Simulation summary

Formula & Space group & Theory & Remark & Volume [Å^3/atom] \\
\hline
trigonal PtSeTe & #156 & PET-MAD-S 1.6 (machine-learned potential) & doubtful: it relaxed to a cell whose proportions differ from the given one's by over 8% & 24.2 \\